{"formula": "β-Si3N4(0001) slab carrying 6.0 NH2 and 6.0 NH per square nanometer", "case": "one impact of a neutral 25 eV Ar atom, incident along the normal, on a line that passes 1.55 Å from H 0.1 Å above the top and 0.40 Å from H 0.8 Å below the top, slab at 0 K, at the moment of the greatest force on the projectile", "xc": "PBEsol on r2SCAN geometries", "remark": "not checked against measurements; one trajectory, not a mean", "potential energy V (zero for the slab at rest with the projectile far away) [eV]": 9.96}
{"formula": "F/Si(100)-(2×1) (two F per dimer, one on each atom)", "case": "one impact of a neutral 50 eV Ar atom, incident at 55° from the normal, on a line that passes 1.84 Å from F 1.5 Å above the top and 1.23 Å from F 1.5 Å above the top, slab at 0 K, at the moment of the greatest force on the projectile", "xc": "RPBE on r2SCAN geometries", "remark": "not checked against measurements; one trajectory, not a mean", "potential energy V (zero for the slab at rest with the projectile far away) [eV]": 12.53}